formula	space group	case	theory	remark	result
Sn4Si3GeO16	Imm2	-	DFT-PBE	-	direction-averaged hole mass mh (harmonic mean) 1.561 m_e; frequency of the highest optical mode at Γ in the computed cell 823.7 cm⁻¹
Ga3 N1 Sb2	I-4m2, #119	(100)-oriented surface, t_film = 7.8 Å	DFT-PBEsol	-	E_vac − EF 4.28 eV
niobium carbide (NbC)	I4/mmm, #139	at a (001) biaxial strain of -0.8%	rev-vdW-DF2	-	DOS within ~0.4 eV of EF 0.354 states/eV per atom
C1 Ge2 Si1	P3m1, #156	-	DFT-PBE	-	volume 17.0 Å^3/atom
skippenite (Bi2Se2Te)	R-3m, #166	two-dimensional (2D) nanosheet, 3L	PBE+D3(BJ)	-	ionization potential 5.45 eV
Cu3Al	P21/m	-	DFT-PBEsol	-	DOS within ~0.2 eV of EF 0.274 states/eV per atom
ordered Si0.5Ge1.5N2O	P1, #1	N-site Se (site 2 of 4), 1 in every 12 substituted	DFT-PBE	-	substitution energy E_sub 3.44 eV
Ga3PAsSb	P3m1	-	MACE-MPA-0 (machine-learned potential)	-	G_VRH 29.79 GPa; Hill-averaged Young's modulus 76.34 GPa; stiffness matrix element C11 98.85 GPa; stiffness matrix element C12 35.27 GPa; stiffness matrix element C13 33.63 GPa; stiffness matrix element C33 122.3 GPa
Ga2TeSe	P-6m2	Cd substituting for Ga (next to 1 Ga and 3 Te), 1 in 16	PBE+D3(BJ)	doubtful	total spin moment per cell 0.309 μB; largest single-site spin moment (m_max) 0.012 μB
β-cobalt	-	(111)-oriented surface, t_film = 8.0 Å	DFT-PBE	-	net magnetic moment μ 1.67 μB/atom
2H-silicon carbide	-	C-site B, 1 in every 18 substituted	PET-OMat-S (machine-learned potential)	-	substitution energy E_sub 1.88 eV
barium telluride (BaTe)	-	(110)-oriented slab, thickness t ≈ 10 Å	DFT-PBEsol	-	ionization potential 4.05 eV